Calculated properties

compound	symmetry	system	functional	remark	mean density of states in a window of roughly ±0.4 eV centred on E_F [states/eV per atom]
CaCu2O3	Pmmn, No. 59	Ag on the Cu site, 1 out of 16	DFT-LDA	doubtful: the cells may differ in a second way, such as a distortion that only some of them made, so their differences needn't come from the stated change	0.251
W8Mo	I4/mmm	neutral W vacancy (next to 2 Mo and 6 W), 27-atom cell	r2SCAN meta-GGA	-	0.518